Computed values

ordered Hf0.5Ti0.5TaO4 (P2/m, No. 10) by PBEsol+DMFT => largest lasting moment of a d shell in the paramagnet 0.868 μB, largest instantaneous moment of a d shell 1.333 μB, mass enhancement of the quasiparticles 2.224
CaCoCuSi2 (I-4m2, No. 119) by PBEsol+DMFT => largest lasting moment of a d shell in the paramagnet 0.329 μB, largest instantaneous moment of a d shell 1.392 μB, mass enhancement of the quasiparticles 1.397
Ba2Nb5O9 (P4/mmm, No. 123), (001) biaxial strain, ε = +3% by PBEsol+DMFT => largest lasting moment of a d shell in the paramagnet 0.194 μB, largest instantaneous moment of a d shell 1.557 μB, mass enhancement of the quasiparticles 1.175
NiAs-type NbS (P63/mmc) by PBEsol+DMFT => largest lasting moment of a d shell in the paramagnet 0.129 μB, largest instantaneous moment of a d shell 1.693 μB, mass enhancement of the quasiparticles 1.125
Mo2NbVSe8 (Pmm2) by PBEsol+DMFT => largest lasting moment of a d shell in the paramagnet 0.420 μB, largest instantaneous moment of a d shell 1.859 μB, mass enhancement of the quasiparticles 1.241
Ti9Cd3CN2 (P-3m1) by PBEsol+DMFT => largest lasting moment of a d shell in the paramagnet 0.237 μB, largest instantaneous moment of a d shell 1.645 μB, mass enhancement of the quasiparticles 1.326
Ru3Ni (P4/mmm, No. 123) by PBEsol+DMFT => largest lasting moment of a d shell in the paramagnet 0.187 μB, largest instantaneous moment of a d shell 1.594 μB, mass enhancement of the quasiparticles 1.341
MnPd5P (P4/mmm, No. 123), using the MnNi5P cell parameters by PBEsol+DMFT => largest lasting moment of a d shell in the paramagnet 3.711 μB, largest instantaneous moment of a d shell 3.837 μB
Co2NiPt3 (P3m1, No. 156) by PBEsol+DMFT => largest lasting moment of a d shell in the paramagnet 1.526 μB, largest instantaneous moment of a d shell 1.886 μB, mass enhancement of the quasiparticles 3.088
Ti2CrPt9 (P4/mmm, No. 123), -3% biaxial strain in (110), no Poisson relaxation by PBEsol+DMFT => largest lasting moment of a d shell in the paramagnet 3.650 μB, largest instantaneous moment of a d shell 3.852 μB
Ta2NiAs (P21/m, No. 11), (100) biaxial strain, ε = -1% by PBEsol+DMFT => largest lasting moment of a d shell in the paramagnet 0.055 μB, largest instantaneous moment of a d shell 1.025 μB, mass enhancement of the quasiparticles 1.089
Co6CdHg2Si3 (Cmmm, No. 65) by PBEsol+DMFT => largest lasting moment of a d shell in the paramagnet 0.193 μB, largest instantaneous moment of a d shell 1.337 μB, mass enhancement of the quasiparticles 1.486
Fe3Sn2 (R-3m, No. 166), (0001) biaxial strain, ε = +3% by PBEsol+DMFT => largest lasting moment of a d shell in the paramagnet 1.538 μB, largest instantaneous moment of a d shell 2.208 μB, mass enhancement of the quasiparticles 3.710
Co3Al2 (P4/mmm, No. 123), (001) biaxial strain, ε = +0.5% by PBEsol+DMFT => largest lasting moment of a d shell in the paramagnet 1.519 μB, largest instantaneous moment of a d shell 1.841 μB, mass enhancement of the quasiparticles 2.866
LaCuSb2O7Cl (P4/mmm, No. 123), under 3 GPa pressure by PBEsol+DMFT => largest lasting moment of a d shell in the paramagnet 0.873 μB, largest instantaneous moment of a d shell 0.952 μB, mass enhancement of the quasiparticles 2.084
Ni3Pt2Ag (Cm, No. 8) by PBEsol+DMFT => largest lasting moment of a d shell in the paramagnet 0.470 μB, largest instantaneous moment of a d shell 1.058 μB, mass enhancement of the quasiparticles 2.173